Computed values

We ran PBEsol on MgCrIn5 (space group P4/mmm) and found that its lattice parameter along the a axis is 4.581 Å and its lattice parameter c is 7.630 Å.